Within r²SCAN, interstitial H next to interstitial N in wurtzite AlN (space group P63mc) (charge -2, Cs symmetry, atom: the defect's H, with 3 Al as neighbours) is found to have a highest local vibrational mode (LVM) frequency with only this atom allowed to move of 1796 cm-1, a single-atom vibrational frequency along the axis of intermediate stiffness with all other atoms frozen of 1350 cm-1 and a lowest vibrational wavenumber from the single-atom partial Hessian (all other atoms frozen) of 1170 cm-1.
Within r2SCAN-D4//PBE0-D3(BJ), the gas-phase reaction cyclo[C(CH3)(SiH3)CHCHCHCH] → cyclo[CH(CH3)CHCHCHCH] + SiH2 (remark: not checked against measurements) is found to have a 298 K enthalpy of reaction of 263.8 kJ/mol.
The band of the symmetric B-H stretch of BH2 bonded to Ge and Si (one mode per cell) at the reacting site after the step BH3(g) + H* → BH2* + H2(g) (at a surface Ge atom next to Si) on H-covered Si(001)-2×1 (2.4 nm² cell) was studied in rev-vdW-DF2 (remark: the product may have lower forms), where its mean internuclear distance r of the bonds taking part in the stretch equals 1.203 Å.
Within r2SCAN ΔSCF, an In atom (with a share of the trapped electrons; neighbours O at 2.15, 2.20, 2.35 and 2.37 Å; nearest metal Zn at 2.88 Å; 1.84 Å from the defect) at an O vacancy (charge 0; the missing O was bonded to 2 In and 1 Zn; nearest metals Zn at 1.7 Å, In at 1.8 Å, In at 2.2 Å, Zn at 2.7 Å and Zn at 3.1 Å) in InGaZnO₄ in the amorphous phase (remark: not checked against measurements; a learned potential made the glass) is found to have an In 3d core-level binding energy shift relative to the In average in the defect-free film of -0.22 eV.
Within HSE06 on r2SCAN geometries (VASP), silicon replacing germanium at the intrinsic stacking fault on the (111) plane in Ge (space group No. 227) (net charge 0 e) (remark: not checked against measurements) is found to have an E_seg at the site nearest the fault plane, negative for binding of 0.003 eV and a ΔE_seg (most favorable site near the fault, negative = segregation favored) of -0.004 eV.
I elimination from cyclo[CH(SiI)CHCHCHCH]* to give cyclo[CH(Si)CHCHCHCH]* + I* on the Si-terminated (011) face of RhSi in the MnP structure (b < a < c) was studied in harmonic transition-state theory on rev-vdW-DF2 (remark: this method missed its lab check on barriers; the saddle has no imaginary mode on a rigid slab), where its log10 k_fwd (s⁻¹) at 200 °C equals 7.6, its log10 k_fwd (s⁻¹) at 300 °C equals 8.5, its log10 k_fwd (s⁻¹) at 400 °C equals 9.1 and its lg(k_rev/s⁻¹) at 300 °C, site-normalised, unit coverages equals 11.2.
An O self-interstitial next to an O self-interstitial (Oᵢ–Oᵢ) in C-type O₃Y₂ (charge -2, atom: Y with 7 O at 2.16 to 2.48 Å, 2.2 Å from the defect) was studied in PBEsol ΔSCF on r2SCAN geometries (remark: such values missed their lab check, which had only other elements), where its Y 3d binding energy shift with respect to the corresponding site in the pristine bulk equals -0.88 eV and its ΔEB(Y 3d) relative to the perfect-crystal Y site average equals -0.91 eV.
Within a collision-limit estimate on ωB97M-V//PBE0-D3(BJ) with Lindemann falloff, the gas-phase reaction Rh(C2H4)2Cp → Rh(C2H4)Cp + C2H4 (remark: not checked against measurements) is found to have a log₁₀ kub (s⁻¹), upper bound at T = 300 °C and p(N₂) = 100 Pa of 3.8.
Within r2SCAN+rVV10, one NH3 molecule in phosphosilicate glass (P/Si molar ratio 0.125, simulated as Si₃₂P₄O₇₄) (solute at rest in its lowest-energy site in one amorphous cell, centred 2.25 Å from the nearest atom of the solute-free host, minimum solute–host separation r(N–Si) = 1.98 Å) (remark: the glass is a bond-switching model) is found to have a 7th highest harmonic normal-mode frequency of the gas species with the glass network fixed of 800 cm-1, a 8th highest harmonic normal-mode frequency of the gas species with the glass network fixed of 760 cm-1, a 9th highest harmonic normal-mode frequency of the gas species with the glass network fixed of 410 cm-1, a 10th highest harmonic normal-mode frequency of the gas species with the glass network fixed of 340 cm-1, a 11th highest harmonic normal-mode frequency of the gas species with the glass network fixed of 260 cm-1 and a 12th highest harmonic normal-mode frequency of the gas species with the glass network fixed of 240 cm-1.
Within r2SCAN-D4//ωB97X-D3(BJ), gaseous YBr (name: yttrium monobromide) (remark: not checked against measurements) is found to have a VIE of 6.15 eV, an adiabatic ionization energy of 6.13 eV, a vertical EA of 1.00 eV, an adiabatic electron affinity (AEA) of 1.11 eV and an anion vertical electron detachment energy (VEDE) of 1.21 eV.
The reaction [C4H7O]* + HfI4 → I* + [C4H7O]HfI3* at a full inhibitor layer of butanal (bound by butanal → C4H7O* + ½ H2; 3.8 per nm²) on clean Ru(0001) surface (1.57 nm² supercell, gas pressure 10 Pa) was studied in transition-state theory on rev-vdW-DF2//r2SCAN+rVV10 (remark: not checked against measurements; from a constrained structure, not a true saddle; the top may be a constrained point on the way into the layer; with estimated vibrations), where its activation energy for reaction out of the adsorbed state from the Arrhenius equation at 250 °C equals 0.44 eV, its log10 of the rate constant from the adsorbed state in s⁻¹ at 250 °C equals 8.8, its base-10 logarithm of the reverse rate coefficient in s⁻¹ at 250 °C equals 0.2 and its log₁₀ of the forward reaction rate per surface site (s⁻¹) at 250 °C, back reaction ignored equals -0.9.
Within ωB97M-V without VV10//ωB97X-D3(BJ), gaseous Si3H8 (name: trisilane) is found to have a dipole moment of 0.11 D.
PH3 adsorbed on NH₂/NH-terminated amorphous Si₃N₄ (4.3 NH₂/nm², 4.3 NH/nm²) (1.16 nm² supercell, gas pressure 10 Pa) was studied in transition-state theory on optB88-vdW//r2SCAN+rVV10 (remark: not checked against measurements; one patch of a glass that a learned potential made; the slab has a lower form), where its log10 θeq of the intact molecule at 250 °C, neglecting reactions equals -7.6.
Within PBE0-D3(BJ), the gas-phase reaction As(NEt2)3 → As(NHEt)(NEt2)2 + C2H4 (remark: not checked against measurements) is found to have a one-step activation enthalpy at 298 K of 256.4 kJ/mol and a single-step entropy of the transition state relative to the reactants at 298 K and 1 bar of -1 J/(mol K).
Zn in place of one Nb atom 4.1 Å below the Si-terminated NbSi2(10-12) surface was studied in BEEF-vdW on rescaled rev-vdW-DF2 geometries (remark: the same calculation in rev-vdW-DF2 missed its lab check on pure metals), where its ΔE_sub (Zn from Zn(s), Nb to Nb(s)) equals 3.70 eV.
Within HSE06-D3(BJ)//r2SCAN+rVV10, the reaction Ga(acac)* + F* + Hacac(g) → Ga(acac)2* + HF(g) at the added Ga atom (originally bonded to 6 F) on GaF3(01-12) with one added GaF3 unit (2.01 nm² cell) (remark: not checked against measurements; a state may be metastable) is found to have a reaction energy of the ligand's uptake of -0.97 eV.
Randomly placed Ti vacancies in TiN (space group Fm-3m) (12.0 per 100 lattice sites, or 24% of the Ti sites) was studied in GGA-PBEsol, where its RMS atomic displacement from lattice sites equals 0.18 Å and its largest principal strain against the perfect crystal at equal volume (in any cell, uncertain by up to 2 points) equals 0.9 %.
Within RPBE + defect scattering theory, a Rh-on-Ni substitution (RhNi) in AlNi (space group No. 221) (remark: not checked against measurements) is found to have a dilute-limit defect resistivity per at.% of 2.18 μΩ cm per at.%.
vacant O site in amorphous Ga₂O₃ (model 2 (180 atoms/cell), Fermi level at EC, reservoir ½O₂) was studied in DD-PBE0 (remark: a learned potential made the glass; not checked against measurements), where its formation plus migration energy for long-range diffusion, from the lowest-energy site, charge state +2 equals 6.38 eV.
Within GGA-PBEsol, random substitution of tantalum by aluminum in NTa₂ (space group No. 164) (concentration 9% on the tantalum sublattice, 6.1 per 100 sites overall) is found to have a typical nearest-neighbour Al–Al separation of 3.37 Å, a typical shortest Al–N distance for each Al atom of 2.14 Å, a typical shortest Al–Ta distance for each Al atom of 2.83 Å, a typical nearest-neighbour N–N separation of 3.01 Å, a typical shortest N–Ta distance for each N atom of 2.14 Å and a typical nearest-neighbour Ta–Ta separation of 2.93 Å.
Within CCSD(T)//ωB97X-D3(BJ), the gas-phase ion-pair formation e⁻ + Si(nBu)F2 → Si(nBu)F⁺ + F⁻ + e⁻ (remark: not checked against measurements) is found to have a minimum energy thermochemically required for the reaction at 0 K of 9.95 eV.
Within rev-vdW-DF2, a 5-layer stack of BN in Ab Bc Ca Ab Ca stacking (site order: bottom to top, uppercase = anion) (remark: not checked against measurements) is found to have an in-plane lattice constant held at the single-layer value of 2.509 Å, an interlayer binding energy per van der Waals gap of 21.30 meV/Å², a potential step (top vacuum minus bottom vacuum) of 282.9 mV and an out-of-plane polarization P_2D (positive upward) of 2.505 pC/m.
Within HSE, a vacancy of N next to interstitial H in wurtzite GaN (space group P63mc) (charge +1, spin 1/2, about Cs symmetry, nucleus: Ga with 1 H at 1.79 Å and 3 N at 1.90 to 1.93 Å, 3.43 Å from the atom with the most spin) (remark: this charge is never the stable one; the isotropic part lacks core polarization) is found to have a smallest-magnitude principal value of the ⁶⁹Ga hyperfine tensor of 47.6 MHz, an intermediate-magnitude principal value of the ⁶⁹Ga hyperfine tensor of 48.6 MHz and a principal value of A(⁶⁹Ga) with the greatest magnitude of 66.1 MHz.
An O atom (bonded to N) of intact adsorbed N2O on HfO₂ (amorphous, 6.7 surface OH per nm²) (surface coverage 0.84 nm⁻²) was studied in PBEsol ΔSCF on r2SCAN+rVV10 geometries (remark: not checked against measurements; one small patch, and a learned potential made the glass; less sure, as electrons probably drifted into a level that the hole pulls down), where its chemical shift ΔEb of the oxygen 1s binding energy relative to oxygen bonded to nitrogen in N₂O vapour equals -1.80 eV.